First-principles data

r²SCAN run on Cd3B2Ge3C2 (P-6m2), at 3 GPa finished: average DOS within approximately ±0.2 eV of the Fermi level = 0.311 states/eV per atom
r²SCAN run on In2AuSb3 (P-3m1) finished: average DOS within approximately ±0.2 eV of the Fermi level = 0.513 states/eV per atom